## Cr₂AuSe₄ (space group Fd-3m)
HSE06 results
theoretical VBM–CBM gap: 0.0 eV

## Ir₂NiLa₂ (space group Immm)
r²SCAN results
reflectivity (450 nm): 54 %
reflectivity (550 nm): 55 %
reflectivity (633 nm): 57 %
reflectivity (650 nm): 58 %

## calcium ferrite (CaFe₂O₄)
r²SCAN+U results
elastic constant C44: 96.5 GPa
elastic constant C55: 91.4 GPa
elastic constant C66: 85.6 GPa

## Ni₂ScCaSi₄ (space group Amm2)
r²SCAN results
plasma frequency: 4.74 eV
root-mean-square Fermi velocity: 6.39 ×10⁵ m/s
resistivity–mean free path product (ρλ): 14.4 ×10⁻¹⁶ Ω m²
plasma frequency along the direction where it is lowest: 3.50 eV
ωp,max: 5.51 eV
product of resistivity and electron mean free path along the most favourable axis: 10.3 ×10⁻¹⁶ Ω m²